DFT results

gaseous InBr3(CO), name: tribromo(carbonyl)indium by ωB97M-V//ωB97X-D3(BJ) -> indium 5s content of the orbital containing the added electron in the fragmented negative ion 37 %, bromine 4p content of the orbital containing the added electron in the fragmented negative ion 37 %, indium 5p content of the orbital containing the added electron in the fragmented negative ion 19 %, excess-electron orbital weight outside the occupied shells of the isolated atoms (dissociated anion) 6 %, r.m.s. radius of the captured electron's orbital in the anion after dissociation 2.3 angstrom